Computed values

| Crystal | Symmetry | Method | Result |
|---|---|---|---|
| rhombohedral Ba<sub>2</sub>CuSi (barium copper silicide) | R3m | r2SCAN | mass density 4.08 g/cm^3; signed distance to the hull of all other phases (positive above) 18 meV/atom; cohesive energy 3.48 eV atom⁻¹; electronic density of states at the Fermi level N(E<sub>F</sub>) 0.63 per eV per atom |
| rhombohedral Sr<sub>2</sub>F<sub>5</sub> (strontium fluoride) | R-3m | r2SCAN+rVV10 | mass density 4.33 g/cm^3; signed distance to the hull of all other phases (positive above) 68 meV/atom; cohesive energy 4.81 eV atom⁻¹ |